Crystal, Symmetry, Case, Functional, Remark, E_f [eV]
Ti3Sr2BaO9, P-3m1, "neutral vacant Ti site (site 1 of 2), 30-atom cell, from the pure elements", AM05, doubtful: it includes the strain energy of another functional's geometry, 14.99
AlWZrC, P-6m2, "neutral vacant Zr site, 32-atom cell, from the pure elements", PW91, doubtful: it includes the strain energy of another functional's geometry, 3.60
TiPt3Si4, Pm, "neutral Si vacancy (site 3 of 4), 32-atom cell, from the pure elements", rev-vdW-DF2, doubtful: it includes the strain energy of another functional's geometry, 1.90
PdPtSi2, Pmc21, "neutral Si-on-Pd antisite defect, under -2% of biaxial strain in the (001) plane (on the ordered crystal's own axes), 32-atom cell, from the pure elements", PET-MAD-S 1.6 (machine-learned potential), -, 2.70